At the r²SCAN+rVV10 level, non-crystalline Hf-Ti-Si-O (cation ratio Hf:Ti:Si = 59:31:10) (remark: a learned potential made the glass) shows a harmonic heat capacity (100 K) of 0.139 J/(g K), a harmonic heat capacity (150 K) of 0.213 J/(g K), a harmonic heat capacity (200 K) of 0.272 J/(g K), a harmonic heat capacity (250 K) of 0.318 J/(g K), a harmonic heat capacity (300 K) of 0.352 J/(g K) and a harmonic heat capacity (400 K) of 0.397 J/(g K).

According to HSE06 hybrid DFT, non-crystalline aluminum silicon scandium oxide (Si/(Al+Si+Sc) = 0.17, Sc/(Al+Si+Sc) = 0.1) (remark: a learned potential made the glass) has a theoretical gap with tail states of 5.497 eV.